Calculations on a Zn_Cu center (site 1 of 2) in SnNiCu2O4 in P2/m (site fraction 1/8) with BEEF-vdW (remark: doubtful: the moment doesn't fit the electron count, so bands are partly filled on this k-mesh) yield a cell spin magnetic moment of 7.722 Bohr magnetons and a maximum spin magnetic moment on a single atom of 1.512 Bohr magnetons.
With r²SCAN+rVV10, we obtain for a Ti_Ga center (site 3 of 6) in AlGa6P3As4 in Cm (site fraction 1/18) a cell spin magnetic moment of 1 Bohr magnetons and a maximum spin magnetic moment on a single atom of 0.778 Bohr magnetons.
With rMGGAC, we obtain for Re substituting for Mg (site 1 of 2) in Mg2SiO4 in P-3m1 (1 in 8) a cell spin magnetic moment of 1.007 Bohr magnetons and a maximum spin magnetic moment on a single atom of 0.817 Bohr magnetons.
With PBEsol+D3(BJ), we obtain for Mg substituting for Al (site 2 of 4) in Ga2Al4AsSb5 in P3m1 (1 in 16) (remark: doubtful) a cell spin magnetic moment of 0.377 Bohr magnetons and a maximum spin magnetic moment on a single atom of 0.031 Bohr magnetons.